[r2SCAN] amorphous InGaZnO_x (In/Ga/Zn molar ratio 2/1/1), O atom (bonded to 2 In and 1 Ga; 2.53 Å from the defect) at an O vacancy holding one H (charge -1; as H on metal; the missing O was bonded to 1 In and 2 Ga; nearest metals Ga at 1.8 Å, In at 2.1 Å, Ga at 2.7 Å, In at 3.2 Å and Zn at 3.3 Å) (remark: not checked against measurements; a learned potential made the glass; it may ionize in a larger cell; metals trap two of the electrons, and in HSE06 such forms are almost never as stable as charge +1; includes a lasting rearrangement of the glass; without the cell's charged background, about 0.2 eV higher per unit of positive charge; with the core hole its sign may differ): initial-state contribution to the O 1s binding energy shift from the average over O atoms in the defect-free film = 0.08 eV, ΔEB(O 1s, initial state) with respect to the same site in the defect-free cell = 0.17 eV